Simulation summary

Within GGA-PBEsol, Pt8NiPd (P4/m) (+0.8% biaxial strain in the (001) plane) is found to have a density of electronic states g(E) within roughly 0.2 eV on either side of the Fermi level of 1.705 states/eV per atom, a spin polarization near the Fermi level of -15.66 %, a highest spin magnetic moment among all atomic sites of 0.663 μB, an elastic strain energy of 1.499 meV atom⁻¹ and a mean biaxial stress (tension positive) of 1.938 GPa. Within GGA-PBEsol, La2CuC (Immm) is found to have a density of electronic states g(E) within roughly 0.2 eV on either side of the Fermi level of 0.868 states/eV per atom, an average v_F of 3.077 10⁵ m/s, a shear modulus (VRH average) of 19.06 GPa, a modulus of elasticity (Hill average) of 49.58 GPa, an unscreened plasma energy averaged over polarisation directions of 3.478 eV and an orientationally averaged ρλ figure of merit of 16.07 10⁻¹⁶ Ω m². YAuP2 (I-4m2) (on the lattice of YNiP2) was studied in SOGGA11, where its density of electronic states g(E) within roughly 0.2 eV on either side of the Fermi level equals 0.204 states/eV per atom, its average v_F equals 5.891 10⁵ m/s, its unscreened plasma energy averaged over polarisation directions equals 3.562 eV, its basal-plane Drude plasma energy ħω_p equals 3.749 eV, its Drude plasma energy ħω_p along the c axis equals 3.157 eV and its orientationally averaged ρλ figure of merit equals 27.60 10⁻¹⁶ Ω m². NbMoSeTe3 (P3m1) (-1.5% biaxial strain in the (0001) plane) was studied in DFT-LDA, where its density of electronic states g(E) within roughly 0.2 eV on either side of the Fermi level equals 0.574 states/eV per atom and its highest spin magnetic moment among all atomic sites equals 0.000 μB. Within HSE06 hybrid DFT, BaAsF (Cmcm) (+2% biaxial strain in the (001) plane) (remark: doubtful) is found to have a density of electronic states g(E) within roughly 0.2 eV on either side of the Fermi level of 0.164 states/eV per atom. ordered Ag2MgIn0.5Ga0.5 (P4/mmm) was studied in r2SCAN meta-GGA, where its density of electronic states g(E) within roughly 0.2 eV on either side of the Fermi level equals 0.195 states/eV per atom. Within vdW-DF2, HfTi3Mo2Pt2 (I4mm) is found to have a density of electronic states g(E) within roughly 0.2 eV on either side of the Fermi level of 0.694 states/eV per atom. TaW5 (Cmmm) was studied in GGA-PBEsol, where its density of electronic states g(E) within roughly 0.2 eV on either side of the Fermi level equals 0.378 states/eV per atom. Within r2SCAN-L, Ta3RuN4 (P-6m2) is found to have a density of electronic states g(E) within roughly 0.2 eV on either side of the Fermi level of 0.494 states/eV per atom. Ni4AgSb (C2/m) was studied in SOGGA, where its density of electronic states g(E) within roughly 0.2 eV on either side of the Fermi level equals 0.836 states/eV per atom. rhombohedral trinickel carbide (+2% biaxial strain in the (10-10) plane, other dimensions held) was studied in r2SCAN meta-GGA, where its density of electronic states g(E) within roughly 0.2 eV on either side of the Fermi level equals 0.640 states/eV per atom, its elastic strain energy equals 10.56 meV atom⁻¹ and its mean biaxial stress (tension positive) equals 8.364 GPa. HfTi2AlB (P4/mmm) (on the lattice of HfTi2InB) was studied in BEEF-vdW, where its density of electronic states g(E) within roughly 0.2 eV on either side of the Fermi level equals 0.632 states/eV per atom. Pb3MgPtTe5 (R3m) was studied in r2SCAN+SOC, where its density of electronic states g(E) within roughly 0.2 eV on either side of the Fermi level equals 0.391 states/eV per atom. YTiMoIr2 (I-4m2) was studied in HSE06 hybrid DFT, where its density of electronic states g(E) within roughly 0.2 eV on either side of the Fermi level equals 0.565 states/eV per atom. Sc2NiAs (Amm2) was studied in r2SCAN meta-GGA, where its density of electronic states g(E) within roughly 0.2 eV on either side of the Fermi level equals 0.517 states/eV per atom and its average v_F equals 3.081 10⁵ m/s. NbRh2Hg (I4/mmm) was studied in BEEF-vdW, where its density of electronic states g(E) within roughly 0.2 eV on either side of the Fermi level equals 0.473 states/eV per atom and its average v_F equals 5.066 10⁵ m/s.